Computed values

compound	case	theory	remark	reaction energy from separated reactants to separated products [eV]
silicon dangling bond with one oxygen and two silicon neighbors close to the interface of a HfO2/SiO2 bilayer on Si(001) (model 2)	0.5 Å into the Si from interface 4, the lower (001) face of Si against SiO2, total charge 0, reaction: Si• + H2 → Si-H + H	LC-ωPBE	one path at one site in one model; the same calculation in HSE06 missed its lab check	0.78
near-interface C dangling bond with three Si neighbours in SiO2 on the polar 4H-SiC surfaces	0.8 Å into the 4H-SiC from interface 2, the C face, (000-1), of 4H-SiC against SiO2, total charge 0, reaction: C• + HCl → C-Cl + H	RPBE	one path at one site in one model; not checked against measurements	3.47
Si dangling bond bonded to two O atoms and one Si atom near the interface between SiO2 and Si(111)	1.4 Å into the amorphous SiO2 from interface 1, total charge 0, reaction: Si• + H2 → Si-H + H	HISS	one path at one site in one model; an end point may not be fully relaxed; the same calculation in HSE06 missed its lab check	0.62
near-interface Si dangling bond with two Si and one Ge back-bonds in the HfO2/SiO2/Si-strained Si0.75Ge0.25(001) stack	0.4 Å into the Si0.75Ge0.25 from interface 1, the upper (001) face of Si0.75Ge0.25 against SiO2, total charge 0, reaction: Si• + H2 → Si-H + H	HSE	one path at one site in one model; this method missed its lab check	1.07